Computed values

Within DFT (LDA), Ti5ReMo2 (Pmm2) (remark: doubtful: it includes the strain energy of another functional's geometry) is found to have an excess enthalpy over a mechanical mixture of Pmm2 Ti5Mo3 and Pmm2 Ti5Re3 of 1.822 meV atom⁻¹.